Simulation summary

O diffusion along the Σ19 (331)[1-10] symmetric tilt grain boundary in fcc Cu | RPBE (remark: the same calculation in r2SCAN missed its lab check) | activation energy including any defect formation (along [1-10]) 0.14 eV | activation energy including any defect formation (along [11-6]) 1.01 eV | activation energy in the easiest direction minus the bulk's -0.33 eV | activation energy in the easiest direction minus the bulk's, plus the segregation energy -1.22 eV